Calculated properties

1. AgBSe2, Ge substituting for B in a sheet, 1 in 8: DFT-LDA (remark: doubtful) vacuum work function 5.1 eV
2. CuNiTe, film with its surfaces parallel to the (001) planes, about 12 Å thick (on the ordered crystal's own axes), with Fe for the outermost Cu: r²SCAN vacuum work function 4.1 eV
3. Cr$_5$Mn, film with its surfaces parallel to the (100) planes, about 13 Å thick ({100} on the underlying cubic axes), with Ti for the outermost Cr: r²SCAN (remark: doubtful) vacuum work function 4.4 eV
4. NaCl-type PuTe, (110) slab, 6.5 Å film: HSEsol (remark: doubtful: this k-mesh is coarse for a metal) vacuum work function 3.0 eV
5. CCr$_2$Pd$_2$, film with its surfaces parallel to the (10$\bar{1}$1) planes, about 7 Å thick (on the ordered crystal's own axes), with Ti for the outermost Cr: GGA-PBEsol vacuum work function 4.0 eV
6. CoPd2 (space group Immm), (010) surface, 9.2 Å film: r²SCAN vacuum work function 4.8 eV
7. Ir$_4$RuY$_5$ (space group P4/mmm), (110) slab, 9.6 Å film: r²SCAN vacuum work function 3.6 eV
8. IrB2 (space group Pmmn), (100) surface, 4.7 Å film: GGA-PBEsol vacuum work function 5.7 eV
9. Al$_6$La$_2$Pd, film with its surfaces parallel to the (10$\bar{1}$0) planes, about 10 Å thick (on the ordered crystal's own axes): HSE vacuum work function 3.1 eV
10. AuNi$_2$Zn (space group Pmmn), (100) slab, 10.6 Å film: HSE vacuum work function 4.9 eV
11. Sc2AsSb (space group P4/mmm), (110) surface, 16.9 Å film: GGA-PBEsol vacuum work function 4.4 eV
12. InMg$_3$Zn$_2$, film with its surfaces parallel to the (110) planes, about 9 Å thick (on the ordered crystal's own axes): r²SCAN vacuum work function 3.8 eV
13. Hf$_5$In$_3$ (space group P4/mmm), (110) slab, 4.3 Å film: r2SCAN+D3(BJ) vacuum work function 4.1 eV
14. SrTl (space group Pm$\bar{3}$m), (110) slab, 11.4 Å film: r²SCAN vacuum work function 2.9 eV
15. Bi$_2$HgSn$_2$ (space group P4/mbm), (100) slab, 4.3 Å film: HSEsol+SOC vacuum work function 3.8 eV
16. Cu$_2$GaPt$_5$ (space group Pbam), (100) slab, 5.4 Å film: HISS vacuum work function 5.3 eV
17. Zr8Sn, (110) film, about 14 Å thick ({100} on the underlying cubic axes), with Sc for the outermost Zr: HSE vacuum work function 3.3 eV
18. FTi (space group R$\bar{3}$m), 2D slab, 2 layers: r²SCAN vacuum work function 4.1 eV
19. Ir$_8$Ti (space group I4/mmm), (110) slab, 17.2 Å film: r²SCAN vacuum work function 5.3 eV
20. Sc4Rh2CuZn (space group R-3m), (10-10) surface, 3.9 Å film: r²SCAN vacuum work function 3.1 eV
21. Mo$_6$Nb$_5$Ta (space group Immm), (001) slab, 6.8 Å film: HSE vacuum work function 4.7 eV
22. GeTaW (space group P$\bar{6}$2m), (10$\bar{1}$0) slab, 12.2 Å film: v2-sregTM vacuum work function 4.7 eV
23. LaPd$_4$Sn$_6$ (space group I$\bar{4}$2m), (001) slab, 5.0 Å film: GGA-PBEsol vacuum work function 4.3 eV
24. InGaTe2, Zn substituting for In in a sheet, 1 in 9: r2SCAN+rVV10 (remark: doubtful) vacuum work function 5.5 eV
25. CaPt$_2$Y, film with its surfaces parallel to the (110) planes, about 10 Å thick (on the ordered crystal's own axes), with Cd for the outermost Ca: HSE vacuum work function 3.6 eV
26. Ta$_2$W (space group P$\bar{3}$m1), (0001) slab, 8.5 Å film: r2SCAN+SOC vacuum work function 3.8 eV
27. CuLa$_2$Si$_2$Zn (space group P$\bar{6}$m2), (11$\bar{2}$0) slab, 8.3 Å film: HSE vacuum work function 3.4 eV
28. GaInPd$_2$ (space group P4/mmm), (110) slab, 8.7 Å film: MVS vacuum work function 4.5 eV
29. Ti3Ru (space group Immm), (010) surface, 6.7 Å film: r²SCAN vacuum work function 4.5 eV
30. CuIr$_8$ (space group I4/mmm), (100) slab, 16.2 Å film: BEEF-vdW vacuum work function 5.1 eV
31. CaAu2GaGe (space group P4/nmm), (100) surface, 4.3 Å film: WC vacuum work function 3.8 eV
32. FeInZr$_2$ (space group P4/mmm), (110) slab, 8.9 Å film: r²SCAN (remark: doubtful) vacuum work function 4.1 eV